| Compound | Symmetry | Theory | Colour CIELAB (L*) | Colour CIELAB (a*) | Colour CIELAB (b*) | Colour CIELAB (C*) |
|---|---|---|---|---|---|---|
| Al4V2Zr | I4/mmm, #139 | DFT (r2SCAN) | 78 | -5 | 6 | 8 |